When ordered Ge0.2Sn0.8C (space group #160) is calculated with rev-vdW-DF2, the ΔE_f is 0.9 eV/atom.